DFT results

P substituting for Al at the Σ3 (112)[1-10] symmetric tilt grain boundary in L12 Al3Sc, one solute atom per 1.64 nm² | r2SCAN (remark: not checked against measurements) | segregation energy from a substitutional site in bulk Al3Sc (negative if bound) (most stable site) -1.22 eV